DFT results

| Crystal | Case | Functional | Remark | Arrhenius E_des for intact molecular desorption at 250 °C [eV] | log10 k_des (k_des in s⁻¹) for desorption of the intact molecule at 150 °C | log10 k_des (k_des in s⁻¹) for desorption of the intact molecule at 250 °C | log10 k_des (k_des in s⁻¹) for desorption of the intact molecule at 350 °C |
|---|---|---|---|---|---|---|---|
| amorphous Si₃N₄, surface groups: 4.3 NH₂/nm² + 4.3 NH/nm² | tetrakis(dimethylamido)hafnium adsorbed on a full inhibitor layer of HCOOH (bound by HCOOH + NH2* → CHO2* + NH3; 4.3 per nm²), less one molecule per cell,, 1.16 nm² periodic slab model | transition-state theory on optB88-vdW//r²SCAN+rVV10 | not checked against measurements; one patch of a glass that a learned potential made; the slab has a lower form; with estimated vibrations | 1.22 | 8.2 | 11.0 | 12.9 |